Computed values

Crystal	Symmetry	Functional	Energy measured from that of the Pmm2 ordering with an unlike-pair fraction of 35% [meV per atom]
orthorhombic ZnSn3O4	#42	DFT-LDA	-11.88